Simulation summary

When Hf2Ti4NiSb in Pm (+1.6% biaxial strain in the (100) plane) is calculated with hybrid DFT (HSE06), the calculated E<sub>g</sub> is 0.00 eV.
When trigonal ordered WSe<sub>1.5</sub>Te<sub>0.5</sub> in P3m1, no. 156 is calculated with rev-vdW-DF2, the calculated E<sub>g</sub> is 0.82 eV.
We ran HISS+SOC on orthorhombic Ag2ZnGeS2Se2 in Fmm2 and found that its calculated E<sub>g</sub> is 1.47 eV.
When monoclinic Ca<sub>2</sub>WSeO<sub>8</sub> in P2/c, no. 13 is calculated with DFT (r2SCAN), the calculated E<sub>g</sub> is 4.39 eV.
We ran hybrid DFT (HSE06) on cubic TaCoNiGa in F-43m, no. 216 and found that its calculated E<sub>g</sub> is 0.00 eV.
We ran DFT (r2SCAN) on monoclinic MgCdScN in P2<sub>1</sub>/m, no. 11 (ordered Pm structure with 56% unlike-atom pairs) and found that its calculated E<sub>g</sub> is 0.00 eV.
When tetragonal Al<sub>3</sub>Ni<sub>4</sub> in I4/mmm, no. 139 is calculated with hybrid DFT (HSE06), the calculated E<sub>g</sub> is 0.00 eV.
When orthorhombic B<sub>5</sub>N<sub>4</sub>Sb in Imm2, no. 44 is calculated with HSE12s, the calculated E<sub>g</sub> is 0.00 eV.
When hexagonal UV<sub>2</sub> in P6/mmm, no. 191 is calculated with hybrid DFT (HSE06), the calculated E<sub>g</sub> is 0.00 eV.
We ran hybrid DFT (HSE06) on TaNbC2 in P-6m2 (at 5 GPa) and found that its calculated E<sub>g</sub> is 0.00 eV.
When cubic NaBaTiBiO6 in F-43m (-1% biaxial strain in the (001) plane) is calculated with GW (G₀W₀@PBE), the calculated E<sub>g</sub> is 2.58 eV.
When trigonal Ni<sub>3</sub>Ir<sub>2</sub>Co<sub>5</sub> in P3m1, no. 156 (constrained to the Ru<sub>3</sub>Ir<sub>2</sub>Co<sub>5</sub> lattice) is calculated with v2-sregTM, the calculated E<sub>g</sub> is 0.00 eV.
When orthorhombic MnRhNiGa in Pmmm, no. 47 is calculated with DFT (r2SCAN), the calculated E<sub>g</sub> is 0.00 eV.
We ran hybrid DFT (HSE06) on AuZnAs in P63mc and found that its calculated E<sub>g</sub> is 0.00 eV.
When Ta4Mo2C3 in P3m1 is calculated with hybrid DFT (HSE06), the calculated E<sub>g</sub> is 0.00 eV.
We ran vdW-DF3-opt2 on trigonal TlCdSbBr<sub>6</sub> in P312, no. 149 and found that its calculated E<sub>g</sub> is 2.45 eV.
We ran TASK on rhombohedral B<sub>5</sub>AlN<sub>4</sub>P<sub>2</sub> in R3, no. 146 ((0001)-plane biaxial strain: -1%) and found that its calculated E<sub>g</sub> is 2.89 eV.
When Hg3ZnS2Se2 in Cmm2 (-1% uniaxial strain along [100]) is calculated with r2SCANh, the calculated E<sub>g</sub> is 0.59 eV.
When trigonal ordered Cd<sub>0.5</sub>Zn<sub>0.5</sub>O in P3m1, no. 156 (under uniaxial strain of +1% in the [1-100] direction) is calculated with hybrid DFT (HSE06), the calculated E<sub>g</sub> is 1.28 eV.
When SrNbNO2 in Ima2 is calculated with MS2, the calculated E<sub>g</sub> is 1.51 eV. As measured, SrNbNO2 (phase not stated) has a band gap of 1.8 eV.
When hexagonal BaRh<sub>3</sub>Pb<sub>2</sub> in P6/mmm, no. 191 is calculated with DFT-PBEsol, the calculated E<sub>g</sub> is 0.00 eV.
When tetragonal Ta<sub>2</sub>Ni in I4/mmm, no. 139 is calculated with vdW-DF-C09, the calculated E<sub>g</sub> is 0.00 eV. Experiment gives Ta2Ni (C16, I4/mcm) a band gap of 0 eV (a metal, no gap).
When rhombohedral Cs3RhCl6 in R-3 is calculated with DD-RSH-CAM, the calculated E<sub>g</sub> is 6.23 eV.
We ran hybrid DFT (HSE06) on tetragonal BaSrPb in P4/nmm, no. 129 (constrained to the BaCaPb lattice) and found that its calculated E<sub>g</sub> is 0.26 eV.
We ran hybrid DFT (HSE06) on orthorhombic GaAl<sub>2</sub>BAs<sub>4</sub> in Imm2, no. 44 and found that its calculated E<sub>g</sub> is 0.00 eV.
We ran revM11 on In8As7Sb in I-42m and found that its calculated E<sub>g</sub> is 3.76 eV.
When Zn2GaBiO6 in R3 is calculated with TPSSh, the calculated E<sub>g</sub> is 1.21 eV.
We ran DFT-PBEsol on orthorhombic LaY<sub>5</sub>IrSe<sub>2</sub> in Amm2, no. 38 and found that its calculated E<sub>g</sub> is 0.00 eV.
When Zr2C in P-3m1 (on the lattice of Ti2C) is calculated with DFT-PBEsol, the calculated E<sub>g</sub> is 0.00 eV.
When rhombohedral Sc<sub>4</sub>RhCu<sub>2</sub>In in R-3m, no. 166 is calculated with PBEsol+DMFT, the calculated E<sub>g</sub> is 0.00 eV.
We ran OFR2 on orthorhombic TiMoGe in Pnma, no. 62 (pressure: 2.5 GPa) and found that its calculated E<sub>g</sub> is 0.00 eV.
When Mo2TaVSe8 in Pmm2 is calculated with rVV10, the calculated E<sub>g</sub> is 0.00 eV.